Simulation summary

Crystal; Symmetry; Case; Method; Remark; Resistivity at 300 K [μΩ cm]
AuAs; P-3m1; -; PBEsol; -; 12
Ta2ZrC3; P4/nmm; -; PBEsol; -; 23
Mg2PtPd; P4/mmm; -; PBEsol; -; 3
Ti2IrAl5; C222; -; PBEsol; -; 50
Ti2VMoSi4; Pmm2; -; PBEsol; -; 24
Ti2PtAu; Cmmm; -; r2SCAN; -; 22
AgIr2CuAl4; P4mm; -; PBEsol; -; 15
Ti2Pd3; C2/m; -; r2SCAN; -; 73
Ru3PtAl4; Pmmm; on the lattice of Ru3NiAl4; PBEsol; -; 9
CaAl2SiSn; P3m1; on the lattice of SrAl2SiSn; r2SCAN; doubtful; 94
BaV2P2; I4/mmm; -; r2SCAN; -; 48
V6PtCd; Pm-3; on the lattice of V6PtIn; r2SCAN; doubtful; 145